PBEsol predicts that CoAuIn2 [Cmmm, #65] (remark: doubtful: the average over energy may be far from the value at the Fermi level itself, and can even change the other way) has an electronic density of states near the Fermi level (within about 0.4 eV) of 0.693 states/eV per atom and an electron spin polarization in an energy window around EF of -41.25 %.
r2SCAN+D3(BJ) predicts that HfTaSi2O8 [C2/m, #12] (-0.75% biaxial strain in the (100) plane) (remark: doubtful) has an electronic density of states near the Fermi level (within about 0.4 eV) of 0.082 states/eV per atom.
PBE predicts that RbMo2O6 [Fd-3m] has an electronic density of states near the Fermi level (within about 0.4 eV) of 0.455 states/eV per atom, an electron spin polarization in an energy window around EF of 41.84 % and a maximum local spin moment of 0.338 μ_B.
PBEsol predicts that AgPd6AuSn4 [P-3m1, #164] (at 1.5 GPa) (remark: doubtful) has an electronic density of states near the Fermi level (within about 0.4 eV) of 0.373 states/eV per atom.